Calculated properties

A 2D sheet of At (astatine) (Cmce) (4 layers) was studied in rVV10, where its ionization energy equals 5.6 eV.